## CuMgPdF6 [P42nm]
r2SCAN results
electron effective mass for density of states calculations: 5.7 m_e
conduction-band effective DOS at 300 K: 3.4e+20 cm⁻³
gap to the next-higher conduction band in the same spin channel: 0.71 eV
valence-band hole effective mass: 6.6 m_e
density of states effective mass of holes: 13 m_e
effective density of states for holes at T = 300 K: 1.1e+21 cm⁻³

## RbK3(SO4)2 [P-3m1]
r2SCAN results
electron effective mass for density of states calculations: 0.65 m_e
conduction-band effective DOS at 300 K: 1.3e+19 cm⁻³
energy distance from the lowest conduction band to the next: 2.12 eV
valence-band hole effective mass: 11 m_e
density of states effective mass of holes: 13 m_e
effective density of states for holes at T = 300 K: 1.2e+21 cm⁻³